MACE-MPA-0 (machine-learned potential) predicts that monoclinic ordered In0.25Ga0.75As0.75Sb0.25 (Cm) has a G_Hill of 24.87 GPa, a Hill Young's modulus EH of 64.13 GPa, a Poisson's ratio from the Hill-averaged bulk and shear moduli of 0.289, a Vickers hardness predicted by an empirical model of 3.755 GPa, a longitudinal wave velocity of the polycrystalline aggregate of 4.016 km s⁻¹ and an aggregate shear-wave velocity VS of 2.186 km s⁻¹. r2SCAN gives a neutral vacancy on the In sublattice (site 2 of 2) in monoclinic ordered In0.5Al0.5P0.75As0.25 (Cm) (under +0.5% of biaxial strain in the (001) plane (on the ordered crystal's own axes), 48-atom cell) (remark: doubtful: the moment doesn't fit the electron count, so bands are partly filled on this k-mesh) a total spin moment per cell of 2 Bohr magnetons and a highest spin magnetic moment among all atomic sites of 0.373 Bohr magnetons. r2SCAN+D3(BJ) predicts that a sheet of monoclinic ordered BiSbSe0.5Te2.5 (Pm) (2 layers) has a calculated lowest direct band-gap energy E_dir of 0.631 eV. LDA gives Ca4HfSn3O12 (P-1) a D_calc of 6.096 g/cm³, a mean NN distance of 2.100 Å, an a-axis length of 5.460 Å, a lattice constant b of 5.651 Å, a lattice parameter c of 7.830 Å and a mean bond length at the Sn site for 6-fold coordination of 2.056 Å. PBEsol gives a (11-20)-oriented rhombohedral Ca2NI surface (R-3m) (7.5 Å film) an IP of 3.49 eV. r2SCAN gives a (1 0 0)-oriented monoclinic FePd2Ni4 surface (C2/m) (4.2 Å film) a net magnetic moment μ of 1.05 Bohr magnetons per atom. MACE-MPA-0+D3(BJ) (machine-learned potential) predicts that trigonal ordered Mg1.5Zn0.5Si0.5Ge0.5O4 (P3m1) has an incompressibility of 114 GPa. r2SCAN predicts that W at the Ti position in rhombohedral TiNbC2 (R-3m) (1 in 7) has a density of states within about 0.4 eV of the Fermi energy of 0.317 states/eV per atom. PBE predicts that a (11-20)-oriented WC-type NbN surface (5.9 Å film) has a γ_surf of 2.82 J/m². WC gives a sheet of SiAs an EA of 3.69 eV. r2SCAN gives Pb substituting for In (site 3 of 4) in In4GaAs2Sb3 (Cm) (1 in 12) an a-axis length of 14.74 Å, a lattice constant b of 4.482 Å, a lattice parameter c of 10.98 Å, a ⟨d⟩ from the doped site to its 4 NNs of 2.882 Å and an atomic volume change ΔΩ/Ω0 of 1.298 %. PBEsol predicts that orthorhombic CrMoO6 (Pmc21) has a D_calc of 3.286 g/cm³, a mean NN distance of 1.665 Å, an a-axis length of 6.281 Å, a lattice constant b of 4.860 Å, a lattice parameter c of 8.077 Å and a mean bond length at the Cr site for 6-fold coordination of 2.200 Å. PBE predicts that monoclinic ordered SiSe1.5S0.5 (C2) has a longitudinal wave velocity of the polycrystalline aggregate of 3.468 km s⁻¹, an aggregate shear-wave velocity VS of 2.122 km s⁻¹ and a θD from the mean sound velocity of 234.2 K. PET-MAD-S 1.6 (machine-learned potential) gives the neutral H self-interstitial in trigonal SrGa2H2 (P-3m1) (30-atom cell, from the pure elements) an energy of formation of 0.95 eV. HSE06 gives a sheet of ScGe2SbS5 (P3m1) (1 layer) a calculated lowest direct band-gap energy E_dir of 1.102 eV. PBE predicts that orthorhombic ordered Sn0.5Ge0.5N (Ima2) has a volume of 14.4 Å³ per atom. HSE06@PBE predicts that a (11-20)-oriented rhombohedral ordered Cd0.5Zn0.5S surface (R3m) (6.0 Å film) has a calculated lowest direct band-gap energy E_dir of 2.973 eV. rSCAN gives Nb at the Hf position (site 2 of 2) in orthorhombic WHfO4 (Pmmm) (1 in 6) (remark: doubtful: it includes the strain energy of another functional's geometry) a substitution energy of 3.06 eV. revPBE gives α-cristobalite SiO2 (P41212) a directionally averaged hole effective mass (harmonic mean) of 1.855 m_0. GFN1-xTB (tight binding) gives tetragonal B2PN (P-4m2) an elastic stiffness c13 of 135.2 GPa, an elastic stiffness c33 of 456.6 GPa, an elastic stiffness c44 of 220.4 GPa, a Poisson's ratio from the Hill-averaged bulk and shear moduli of 0.181 and a Vickers hardness predicted by an empirical model of 28.81 GPa. PBE+D3(BJ) predicts that a sheet of monoclinic TaSn2S3Se3 (Cm) (1 layer) has a cleavage energy of 0.38 J/m². RPBE gives a (0 1 0)-oriented monoclinic ordered Hf0.5Zr0.5O2 surface (Pc) (15.9 Å film) (remark: doubtful: it includes the strain energy of another functional's geometry) a γ_surf of 0.88 J/m². HSE06 predicts that a (1 1 0)-oriented cubic HgTe surface (F-43m) (9.4 Å film) has a calculated energy gap of 1.19 eV. In the lab, bulk HgTe (zincblende, F-43m) shows a band gap of 0.0 eV (298 K, zero-gap, direct). PBE+D4 gives hexagonal CdCaAsCl (P-6m2) a volume of 28.6 Å³ per atom. LDA gives a (11-20)-oriented trigonal LuScO3 surface (P3m1) (5.1 Å film) a γ_surf of 1.86 J/m². PBE gives a (0001)-oriented ilmenite-type MnNiO3 surface (R-3) (9.1 Å film) (remark: not the ground state; doubtful) an IP of 5.06 eV. PBEsol predicts that the (10-10) surface of Zr2CAl MAX phase (P63/mmc) (5.7 Å film) has a mean NN distance of 2.354 Å, a slab thickness between the outermost nuclei of 5.247 Å and a shortest nearest-neighbor distance of 2.189 Å. PET-OMat-S (machine-learned potential) gives a neutral vacancy on the N sublattice (site 4 of 4) in α-Ge3N4 (28-atom cell, N-rich) an energy of formation of 2.43 eV. PBEsol predicts that the (101) surface of Li2PdH4 (I4/mmm) (11.0 Å film) has an IP of 5.62 eV. rSCAN predicts that TaWMoSi6 (Fmm2) (remark: doubtful: the average over energy may be far from the value at the Fermi level itself, and can even change the other way) has a density of states within about 0.4 eV of the Fermi energy of 0.244 states/eV per atom. LDA+SOC predicts that a sheet of rhombohedral BiSbSTe2 (R3m) (2 layers) (remark: doubtful: the gap is so narrow that the bands may be crossed or inverted) has a calculated energy gap of 0.08 eV. PET-MAD-S 1.6 (machine-learned potential) gives a neutral H interstitial defect in tetragonal WCu (P4/mmm) (32-atom cell, Cu-rich) an energy of formation of 0.48 eV.